{"compound": "Ta5MoSi8", "space_group": "Amm2", "method": "DFT-r2SCAN", "mean distance from Ta to its 10 nearest neighbours [Å]": 2.729}